{"formula": "ZrGa₂Cl₆", "sg": "P2₁/c", "xc": "r2SCAN+rVV10", "electrons per atom (filled shells, Ga 4s)": 2.0, "band centre from the valence band top (filled shells, Ga 4s) [eV]": -2.32, "electrons per atom (filled shells, Ga 4p)": 0.8, "electrons per atom (filled shells, Zr 4d)": 2.4, "electrons per atom (filled shells, Cl 3p)": 5.4, "band centre from the valence band top (filled shells, Cl 3p) [eV]": -2.49}
{"formula": "La2PtTe", "sg": "R3m", "xc": "r2SCAN+rVV10", "electrons per atom (filled shells, La 5d)": 2.0, "band centre from the Fermi level (filled shells, La 5d) [eV]": -2.74, "electrons per atom (filled shells, La 4f)": 0.2, "band centre from the Fermi level (filled shells, La 4f) [eV]": -2.65, "electrons per atom (filled shells, Pt 5d)": 8.9, "band centre from the Fermi level (filled shells, Pt 5d) [eV]": -3.73}
{"formula": "Ca4Ni", "sg": "Ibam", "xc": "DFT (r2SCAN)", "formation energy [eV per atom]": 0.02}
{"formula": "BaSe3", "sg": "P-421m", "xc": "r2SCAN+rVV10", "electron mass (in the ab plane) [m_e]": 0.48, "electron mass (along c) [m_e]": 0.90}
{"formula": "Rh₅SrAs₂", "sg": "Immm", "xc": "DFT (r2SCAN)", "interband ε2 (3 eV)": 13, "interband ε2 (5 eV)": 5.2}
{"formula": "RuMgK₂H₆", "sg": "P3̄m1", "xc": "r2SCAN + spin-orbit coupling", "valence spin splitting [meV]": 0.00, "valence spin splitting coefficient α [eV Å]": 0.00, "conduction spin splitting [meV]": 0.00, "conduction spin splitting coefficient α [eV Å]": 0.00}
{"formula": "InGa8", "sg": "I4/mmm", "xc": "DFT (r2SCAN)", "absorption of a small sphere in water (400 to 700 nm) [μm²/μm³]": 2.1, "absorption of a small sphere in water (700 to 1350 nm) [μm²/μm³]": 0.75}
{"formula": "TiCu3Al", "sg": "Cmcm", "xc": "DFT (r2SCAN)", "elastic constant (C44) [GPa]": 92.3, "elastic constant (C55) [GPa]": 28.9, "elastic constant (C66) [GPa]": 114}